DFT results

Calculations on the (110) surface of Co-Al compound Co8Al [I4/mmm, #139] (film thickness 10.5 Å) with SevenNet-l3i5 (machine-learned potential) yield a surface energy of 2.40 J/m².
With MEAM (force field), we obtain for the (001) surface of Pt-Cu compound Pt2Cu [Cmcm, #63] (film thickness 9.7 Å) a surface energy of 2.09 J/m².
Calculations on the (010) surface of Ba2SrReO6 [C2/m] (11.9 Å film) with r2SCAN+D3(BJ) (remark: doubtful: it includes the strain energy of another functional's geometry) yield a surface energy of 1.08 J/m².
Calculations on the (010) surface of Ag2GaS3 [Cc] (17.9 Å film) with vdW-DF-cx (remark: doubtful: it includes the strain energy of another functional's geometry) yield a surface energy of 0.58 J/m².